When a neutral V vacancy in VIrCoGa [F-43m] (32-atom cell, from the pure elements) is calculated with r²SCAN, the formation energy is 2.66 eV.

When the neutral sulfur vacancy (6-fold site) in rhombohedral Zr5P2S4 [R-3m, #166] (33-site supercell, all Δμ = 0 relative to the elemental phases) is calculated with r2SCAN+D3(BJ)-ATM, the formation energy is 4.98 eV.

We ran HSE on neutral arsenic on the nickel site in cubic NiZnAs [F-43m, #216] (24-site supercell, all Δμ = 0 relative to the elemental phases) (remark: doubtful: it includes the strain energy of another functional's geometry) and found that its formation energy is 1.88 eV.

When neutral chromium on the zirconium site in tetragonal CrTiZrN3 [I4mm, #107] (30-site supercell, all Δμ = 0 relative to the elemental phases) is calculated with GGA-PBEsol, the formation energy is 2.67 eV.

We ran GGA-PBEsol on the neutral niobium vacancy in orthorhombic ScNbB3 [Cmcm, #63] (50-site supercell, all Δμ = 0 relative to the elemental phases) and found that its formation energy is 5.50 eV.

We ran optB88-vdW on neutral indium on the copper site in monoclinic CaCuIn4 [P2_1/m, #11] (24-site supercell, all Δμ = 0 relative to the elemental phases) (remark: doubtful: it includes the strain energy of another functional's geometry) and found that its formation energy is 1.42 eV.

When the neutral carbon interstitial in tetragonal HfVAl2 [P4/mmm, #123] (32-site supercell, all Δμ = 0 relative to the elemental phases) is calculated with SG4, the formation energy is -0.23 eV.

We ran r²SCAN on neutral cobalt on the platinum site in monoclinic CoPtGe2 [P2_1/m, #11] (32-site supercell, all Δμ = 0 relative to the elemental phases) and found that its formation energy is 1.14 eV.